Q: What does rev-vdW-DF2 give for substitutional Rh on one Si site 1.5 Å below the Si-terminated CoSi2(111) surface?
A: The height of Rh above the clean surface's top atoms is -1.39 Å, the displacement of Rh from the lattice site is 0.07 Å, the distance from Rh to the nearest Co is 2.35 Å, the distance from Rh to the nearest Si is 2.59 Å, the Bader charge of Rh is -0.38 e and the largest displacement of a host atom is 0.06 Å.

Task: estimate the r2SCAN+rVV10 result for one H2O molecule in hydrogenated a-C containing 36 atom % H (C96H54 supercell) (at the bottleneck of one cell, 26-membered C ring, centered 1.39 Å from the nearest atom of the unperturbed glass, shortest contact H–H 1.83 Å) (remark: not checked against measurements; the glass is a bond-switching model; for the intact gas, which may also react with the glass).
Answer: barrier to permeation (highest point of the easiest path through the glass, relative to the free gas) 1.53 eV, barrier to diffusion (highest point of the easiest path through the glass, relative to the lowest site) 1.98 eV and zero-point correction to the barrier to permeation 0.11 eV

Task: estimate the DFT-HSE06 result for zinc–nitrogen-vacancy complex, with zinc on the boron sublattice, in a free-standing hexagonal BN monolayer (remark: a lower bound, as the guest's own compounds aren't counted; not checked against measurements).
Answer: formation energy when neutral (B-rich, with Zn from hcp Zn) 5.59 eV and formation energy when neutral (N-rich, with Zn from hcp Zn) 5.59 eV

Q: What does a mean-field microkinetic model on RPBE//rev-vdW-DF2 (worse than guessing on published processes) give for thermal ALD of Ru on Ru(0001) from Ru(cymene)(chd), then NH3, then H2 (doses: 10 Pa for 2 s then 100 Pa for 10 s then 100 Pa for 10 s, with 5 s purges, chd: 1,3-cyclohexadiene, cymene: p-cymene) (remark: this model missed its lab check; the model has no sink for the precursor's carbon, so any that stays limits growth; no growth of Ru; that may be false, as this functional puts deposition too far uphill)?
A: The net Ru growth per cycle (100 °C) is 0.00 atoms/nm², the net Ru growth per cycle (200 °C) is 0.00 atoms/nm², the net Ru growth per cycle (300 °C) is 0.00 atoms/nm² and the net Ru growth per cycle (400 °C) is 0.00 atoms/nm².

Task: estimate the PBE0-D3(BJ)//ωB97X-D3(BJ) result for the reactant complex for HfCl4 + Si(OH)(CH3)(OSiH3)2 → Hf(OSi(CH3)(OSiH3)2)Cl3 + HCl in the gas phase (singlet; second reactant: a molecular model of a silanol beside a methyl; surface modeled: a low-k organosilicate) (remark: not checked against measurements).
Answer: enthalpy at 298 K relative to the separated reactants -83.7 kJ/mol

Task: estimate the B2GP-PLYP-D3(BJ)//ωB97X-D3(BJ) result for the gas-phase dissociative ionization e⁻ + Ru(C4H6)(CO)2 → Ru(C4H6)(CO)⁺ + CO + 2 e⁻ (ligand: butadiene) (remark: not checked against measurements).
Answer: thermochemical threshold energy at 0 K 9.27 eV

Task: estimate the DFT-r2SCAN result for an O atom (bonded to 1 In, 1 Ga and 2 Zn; 3.73 Å from the defect) at interstitial H (charge -1; as H on metal; nearest metals Zn at 1.7 Å, Zn at 1.7 Å, Ga at 2.5 Å, Zn at 3.0 Å and Ga at 3.2 Å) in non-crystalline In–Ga–Zn oxide with [In]:[Ga]:[Zn] = 1:1:2 (remark: such values missed their lab check; a learned potential made the glass; usually not the lowest form at this charge; the sign means little, as η is near 1).
Answer: quadrupole coupling C_Q of ¹⁷O 4.27 MHz and field-gradient asymmetry η 0.93

Task: estimate the DFT-PBEsol result for an adsorbed Ta atom on Si-terminated Ta2Si(211) (CuAl2 type) (ideal, unreconstructed surface) (remark: the same calculation in r2SCAN missed its lab check on pure metals' adatoms; its lowest form is Ta on Si's site plus Si adatom; another, rearranged cut of this plane is lower; this ideal face wouldn't be stable in equilibrium).
Answer: migration barrier (along [-111]) 1.37 eV, activation energy of diffusion, formation plus migration (along [-111], stoichiometric crystal at 300 °C) 2.38 eV, migration barrier counted from the lowest metastable state on its path (along [-111]) 0.49 eV, saddle-point energy relative to the unreconstructed defect (along [-111]) 0.97 eV, migration barrier (across [-111]) 2.37 eV and activation energy of diffusion, formation plus migration (across [-111], stoichiometric crystal at 300 °C) 3.38 eV

Q: What does BEEF-vdW on rev-vdW-DF2 geometries give for an ordered monolayer of the aminosilane C6H17NSi (O-H* + R-SiMe2(NMe2) → O-SiMe2R* + HNMe2, R = ethyl) on hydroxylated α-Al2O3(0001), with 15.3 bridging OH per nm² (remark: this kind of calculation missed its lab check)?
A: The packing density with the lowest energy per molecule (out of 2.04, 2.56 and 3.41) is 2.04 molecules/nm².

Q: What does DFT-PBEsol give for wurtzite AlN with In on 33.3% of the cation sites (stress-free, one quasi-random Al32In16N48 cell, uniform polarization reversal through the layered hexagonal structure) (remark: the same calculation in r2SCAN+rVV10 missed its lab check; real films switch at far lower fields)?
A: The intrinsic coercive field from the path's steepest slope (forward) is 33.7 MV/cm and the intrinsic coercive field from the path's steepest slope (backward) is 34.0 MV/cm.

Task: estimate the DFT-r2SCAN result for a Zn atom (neighbours O at 1.87, 1.91, 2.08 and 2.10 Å; nearest metal Ga at 2.68 Å; 2.24 Å from the defect) at interstitial H (charge +1; as a hydroxyl; nearest metals Zn at 2.2 Å, Zn at 2.4 Å, Zn at 2.5 Å, Ga at 2.7 Å and Zn at 2.9 Å) in amorphous Ga-Zn-O with Ga:Zn = 2:1 (remark: not checked against measurements; a learned potential made the glass; without the cell's charged background, about 0.2 eV higher per unit of positive charge; with the core hole its sign may differ).
Answer: initial-state Zn 1s binding-energy shift (relative to its element's mean in the defect-free film) 0.67 eV and initial-state Zn 1s binding-energy shift (relative to the same atom without the defect) 0.69 eV

Task: estimate the ωB97X-D3(BJ) result for the gas-phase oxidative addition MoCp2 + SiH2Cl2 → MoH(SiHCl2)Cp2.
Answer: Si-H distance (broken bond, in the product) 2.33 Å, Si-H Mayer bond order (broken bond, in the product) 0.08, Mo-Si distance (new bond in the product) 2.44 Å, Mo-Si Mayer bond order (new bond in the product) 0.91, Mo-H distance (new bond in the product) 1.68 Å and Mo-H Mayer bond order (new bond in the product) 0.76

Q: What does B3LYP-D4/C-PCM give for the first transition state in the aqueous cleavage of the Si-Si bond of Si(GeH3)(SiH3)(OH)-SiH3 (a cluster model of SiGe) by HF2⁻ (3 further explicit waters, etchant at 1 mol/L, associative path; at this point: Si-F forms and 2 H transfers)?
A: The Si-Si distance (bond to the leaving group) is 2.350 Å, the magnitude of the imaginary frequency is 109 cm-1, the Si-F distance (forming bond) is 2.144 Å and the angle between the forming bond and the bond to the leaving group is 79 degrees.

Q: What does ωB97M-V//ωB97X-D3(BJ) give for the gas-phase abstraction pathway from MoOCl3 + CH3 to MoOCl2 + CH3Cl (remark: this method missed its lab check on activation energies)?
A: The activation enthalpy at 298 K (from separated reactants, triplet path) is 30.3 kJ/mol.

Q: What does HSE06 (as a correction to r2SCAN forces) give for MgO?
A: The lattice constant a is 4.197 Å.
In experiments on it, a = 4.21 Å (face-centered cubic, single crystal).

Task: estimate the ωB97M-V/SMD//B3LYP-D4 result for the first intermediate in the aqueous cleavage of the Ta-O bond of TaO(OH)2-OTaO(OH)2 (a cluster model of Ta2O5) by H2SO4 (3 further explicit waters, etchant at 1 mol/L, its parts already together, a path on which the metal first binds the new group; at this point: with the bond whole and a new group other than water on the metal).
Answer: Ta-O Wiberg bond order (bond to the leaving group) 0.84, intrinsic atomic orbital charge on the central Ta 1.99 e and intrinsic atomic orbital charge on the leaving O -0.79 e

Task: estimate the DD-PBE0 on HSE06 geometries result for O on N's site next to a vacancy of N in Si2N2O (Cmc21) (charge -1, spin 1/2, about C1 symmetry, nucleus: O with 2 Si at 1.63 to 1.65 Å, part of the defect, 2.59 Å from the atom with the most spin).
Answer: isotropic ¹⁷O hyperfine coupling a -28.2 MHz, axial ¹⁷O hyperfine coupling b (A∥ = a + 2b) -1.75 MHz, quadrupole coupling eQVzz/h of ¹⁷O -5.14 MHz and net spin on the atom (in its Voronoi cell) 0.025 electrons

Task: estimate the r2SCAN ΔSCF on HSE06 geometries result for an O atom (bonded to 2 Zn at 1.99 to 2.04 Å and 2 In at 2.22 to 2.29 Å; 6.0 Å into the amorphous InGaZn4O7 from the interface) in a stack of amorphous HfO2 on amorphous InGaZn4O7 (remark: atoms' shifts narrowly missed their lab check; one small model of the interface).
Answer: core-level O 1s binding-energy shift (relative to the mean line inside the amorphous InGaZn4O7) -0.47 eV

Task: estimate the DFT-r2SCAN result for C (Fd-3m) (compressive loading in the [100] direction, uniaxial stress state).
Answer: strain energy (at 12% compressive strain) 295.0 meV/atom, strain energy (at 14% compressive strain) 404.4 meV/atom, strain energy (at 16% compressive strain) 530.9 meV/atom, strain energy (at 18% compressive strain) 673.0 meV/atom, strain energy (at 20% compressive strain) 829.1 meV/atom and strain energy (at 22% compressive strain) 997.6 meV/atom

Task: estimate the B2GP-PLYP-D3(BJ)//ωB97X-D3(BJ) result for the gas-phase dissociation RuF2Cl2 → RuFCl2 + F (remark: not checked against measurements; a ground state's spin is unsure; an electronic state is unsure).
Answer: bond dissociation energy at 0 K 3.20 eV

Task: estimate the r2SCAN-D4//ωB97X-D3(BJ) result for the gas-phase dissociation Si(NH2)(NMe2)2 → Si(NMe2)2 + NH2 (remark: not checked against measurements).
Answer: bond dissociation energy at 0 K 2.59 eV

Q: What does HSE06 ΔSCF give for the mean line of the regular In atoms inside the InAs in a stack of Al2O3 on the In-terminated InAs(001) surface (remark: one small model of the interface)?
A: The difference of the In 3d binding energy from that of gaseous InCl3 (the solid's counted from the valence band maximum of InAs, and the gas's from the vacuum level) is -9.49 eV.

Task: estimate the r2SCAN+rVV10 result for perovskite-phase CaTiO3 ((110) film clamped to the lattice of SrRuO3, space group Pna21) (remark: not checked against measurements).
Answer: share of O in the valence band edge 0.94 and share of Ti in the conduction band edge 0.95

Q: What does DFT-PBEsol give for bcc Ta (DFT-r2SCAN optimised crystal structure)?
A: The mean Fermi velocity is 6.78 ×10⁵ m/s.

Q: What does r2SCAN+rVV10 give for the reaction O-[C5H13O2Si]* + Hf(NMe2)4 → O-Hf(NMe2)3* + [C5H13O2Si]NMe2 (Hf(NMe2)4 = tetrakis(dimethylamido)hafnium) at a full inhibitor layer of trimethoxy(propyl)silane (bound by Si(nPr)(OMe)3 + H* → SiC5H13O2* + CH4O; 2.8 per nm²), less one molecule per cell, on non-crystalline SiO2 with 4.1 surface OH groups per square nanometer (A = 1.45 nm² per cell) (remark: an unconfirmed saddle; one patch of a glass that a learned potential made; the slab has a lower form)?
A: The reacting Si-N distance at the transition state is 1.76 Å, the reacting Hf-O distance at the transition state is 2.35 Å, the reacting Si-O distance at the transition state is 2.09 Å and the reacting Hf-N distance at the transition state is 3.45 Å.

Task: estimate the r2SCAN with semicore states result for an In atom (bonded to 6 O at 2.07 to 2.33 Å) in amorphous In2O3 (defect-free, quenched sample 4) (remark: such values missed their lab check, which had only other elements; a learned potential made the glass).
Answer: quadrupole coupling C_Q of ¹¹⁵In -222 MHz

Task: estimate the DFT-HSE06 result for tetragonal ZrO2 in P42/nmc with Y at 6.25% and Ga at 6.25% of the cation sites and O vacancies at 3.12% of the O sites for charge neutrality (0 GPa, Zr28Y2Ga2O62 quasirandom supercell, single configuration) (remark: the same calculation in r2SCAN+rVV10 missed its lab check).
Answer: mean static permittivity (at fixed strain) 31.2, lowest principal static permittivity (at fixed strain) 28.1, middle principal static permittivity (at fixed strain) 30.1 and highest principal static permittivity (at fixed strain) 35.5

Q: What does optB88-vdW//r2SCAN+rVV10 give for the reaction O-H* + Hf(OtBu)4 → O-Hf(OtBu)3* + tBuOH (Hf(OtBu)4 = tetrakis(tert-butoxo)hafnium) on non-crystalline TiO2 with 4.1 surface OH groups per square nanometer (A = 1.46 nm² per cell) (remark: not checked against measurements; one patch of a glass that a learned potential made; the path is probably at a poor site)?
A: The reaction energy (from the separated reactants to the adsorbed products) is -2.22 eV, the reaction energy (from the separated reactants to the separated products) is -1.33 eV, the reaction energy (from the separated reactants to the separated products, with the surface annealed) is -1.44 eV and the desorption energy of the gaseous product is 0.89 eV.

Task: estimate the DFT-PBEsol result for wurtzite AlN alloyed with Nd at 16.7% of the cation sites (0 GPa, one Al40Nd8N48 quasirandom supercell, lowest of the unconstrained ferroelectric switching paths found, 48 formula units) (remark: not checked against measurements; the saddle is unconfirmed).
Answer: switching barrier 69.2 meV per formula unit

Q: What does PBE0-D3(BJ)//ωB97X-D3(BJ) give for the gas-phase dipolar dissociation e⁻ + GaCl(OH2) → GaCl⁻ + H2O⁺ + e⁻ (remark: not checked against measurements)?
A: The thermochemical threshold energy at 0 K is 12.44 eV.

Task: estimate the rev-vdW-DF2 result for the reaction Al(N(CH3)2)2(CH3O)* → Al(N(CH3)2)2* + CH3O* on Al-terminated Al3Ta(110) (remark: this method missed its lab check).
Answer: activation barrier from the adsorbed reactant 0.75 eV and energy of the transition state relative to the gas-phase reactant -2.67 eV

Q: What does rev-vdW-DF2//r2SCAN+rVV10 give for the reaction [C5H4N]* + Hf(OtBu)4 → OtBu* + [C5H4N]Hf(OtBu)3* (Hf(OtBu)4 = tetrakis(tert-butoxo)hafnium) at a full inhibitor layer of pyridine (bound by pyridine → C5H4N* + ½ H2; 4.7 per nm²), less one molecule per cell, on clean W(110) surface (A = 1.48 nm² per cell) (remark: not checked against measurements; from a constrained structure, not a true saddle)?
A: The transition-state energy (relative to the separated reactants) is 3.15 eV and the activation barrier (from the adsorbed state) is 4.28 eV.